Calculated properties

Task: estimate the LAK on r²SCAN geometries result for an O atom (bonded to 2 In and 1 Ga; 3.85 Å from the defect) at an O vacancy (charge 0; the missing O was bonded to 2 In, 1 Ga and 1 Zn; nearest metals In at 1.8 Å, Zn at 1.9 Å, Ga at 2.2 Å, In at 2.7 Å and Zn at 3.2 Å) in InGaZnO4 in the amorphous state (remark: such values missed their lab check; a learned potential made the glass).
Answer: quadrupole coupling C_Q of ¹⁷O 4.98 MHz

Task: estimate the HSE06-D3(BJ)//r²SCAN+rVV10 result for the reaction O-H* + HfCpCl3 → O-Hf(C5H5)Cl2* + HCl (HfCpCl3 = trichloro(cyclopentadienyl)hafnium) on a-SiO2 slab with 4.1 surface OH per nm² (1.45 nm² supercell) (remark: r2SCAN+rVV10 missed its lab check on barriers; a lower path may exist; one patch of a glass that a learned potential made; the slab has a lower form).
Answer: activation barrier (from the adsorbed state) 0.67 eV and transition-state energy (relative to the separated reactants) -0.50 eV

Q: What does rev-vdW-DF2//r²SCAN+rVV10 give for the etch step *ZnF2 + *O + HF(g) + H2O(g) → *ZnF2-F + *O-H + H2O(g) (HF splitting its H-F bond over ZnF2 and O, with H2O as the proton's relay) on fluorinated wurtzite ZnO(0001), with 5.6 bridging F per nm² (1.08 nm² surface cell) (remark: not checked against measurements; the polar slab has an unscreened field)?
A: The co-adsorption energy of both molecules before reaction (negative if bound) is -1.90 eV and the reaction energy (from the separated reactants to the separated products, at the best site found) is -0.67 eV.

Task: estimate the DFT-PBEsol result for the Σ9 (114)[1-10] symmetric tilt grain boundary in diamond-cubic Si (remark: from thin grains and few k-points, so it can be tenths of an eV off; a lower structure may exist; may depend on the cell's size).
Answer: highest occupied level relative to the bulk valence band maximum -0.22 eV and lowest empty level relative to the bulk conduction band minimum 0.16 eV